At the DFT-r2SCAN level, the (010) surface of AgTeSe4 (P2/c) (7.9 Å film) shows a workfunction of 5.79 eV.
According to DFT-r2SCAN, AuAl(100) surface (P4/nmm) (10.6 Å film) has a workfunction of 4.57 eV.
According to DFT-r2SCAN, Mn3N(11-20) surface (P-6m2) (3.8 Å film) (remark: doubtful) has a workfunction of 3.56 eV.
At the DFT-PBEsol level, a (001)-cut slab of TiMoAl4 (about 12 Å thick ({001} on the underlying tetragonal axes), with Nb for the outermost Ti) shows a workfunction of 4.16 eV.